Computed values

According to MACE-MPA-0 (machine-learned potential), a neutral titanium monovacancy (site 2 of 3) in Si7 Ti10 (P-31m, no. 162) (34-atom simulation cell, Si-rich chemical potentials) has a ΔEf of 1.72 eV.
According to DFT-PBEsol, boron substituting for carbon in C2 Mo3 N2 Ta1 (P-6m2, no. 187) (site fraction 1/8) has a density of states within about 0.4 eV of the Fermi energy of 0.272 states/eV per atom.